formula  system  functional  remark  d(Co–N) at the transition state for the bond being cleaved [angstrom]  magnitude of the imaginary vibrational wavenumber at the saddle point, slab kept rigid [cm⁻¹]  net atomic Bader charges summed over the adsorbate in the transition state [e]  zero-point energy correction to the forward activation energy [eV]
Co(CO)3(NO)* → Co(CO)3* + NO* on H-precovered, Si-terminated CoSi2(111) (8.1 H/nm²)  1.12 nm² cell  rev-vdW-DF2  counts from the reactant's rearranged layer; the top may be too high, as its layer is in a higher form than the reactant's; DFT didn't follow the whole path  2.74  259  -1.65  -0.08